Calculated properties

## splitting of gaseous CaS⁻ into a neutral calcium atom and a singly charged sulfur anion
ωB97M-V//ωB97X-D3(BJ) results
remark: not checked against measurements
reaction energy for dissociation at 0 K: 2.46 eV

## the gas-phase dissociation ScH(vinyl)2⁻ (rearranged) → Sc(vinyl)2⁻ (rearranged) + H
ωB97M-V//ωB97X-D3(BJ) results
remark: not checked against measurements
reaction energy for dissociation at 0 K: 3.16 eV

## the gas-phase dissociation TiCl3(OMe)⁻ → TiCl3 + OCH3⁻
ωB97M-V//ωB97X-D3(BJ) results
remark: not checked against measurements; unsure, as CCSD(T) disagrees
reaction energy for dissociation at 0 K: 4.78 eV

## gas-phase dissociation Ru(MeCp)2⁺ → Ru(MeCp)⁺ + MeCp
ωB97M-V//ωB97X-D3(BJ) results
remark: not checked against measurements
reaction energy for dissociation at 0 K: 4.49 eV

## gas-phase dissociation ZrCpH⁻ → ZrH⁻ + Cp
ωB97M-V//ωB97X-D3(BJ) results
remark: not checked against measurements; a ground state's spin is unsure
reaction energy for dissociation at 0 K: 4.42 eV

## the gas-phase dissociation Cu(acac)(NCMe)⁻ → Cu(acac)⁻ + MeCN, NCMe: acetonitrile, acac: acetylacetonato
ωB97M-V//ωB97X-D3(BJ) results
remark: not checked against measurements; the ion is at best metastable; a dipole-bound anion wouldn't show in this basis
reaction energy for dissociation at 0 K: 0.74 eV

## the gas-phase dissociation BCl(OH)⁻ (in loosely held pieces) → BCl⁻ + OH
ωB97M-V//ωB97X-D3(BJ) results
remark: not checked against measurements
reaction energy for dissociation at 0 K: 6.73 eV

## Br loss from GeF3Br⁺ to give GeF3⁺ in the gas phase
ωB97M-V//ωB97X-D3(BJ) results
remark: not checked against measurements
reaction energy for dissociation at 0 K: 1.73 eV